crystal, space group, case, functional, result
ordered HfSSe0.5Te0.5, Cm, at 4 gigapascals, r²SCAN+D3(BJ), largest Te–ligand distance in the first coordination shell 2.839 Å; volumetric change -9.459 %
Ge2SnTe4, C2/m, -1.6% biaxial strain in the (001) plane, r²SCAN, largest Te–ligand distance in the first coordination shell 3.104 Å; strain perpendicular to the (001) plane 1.662 %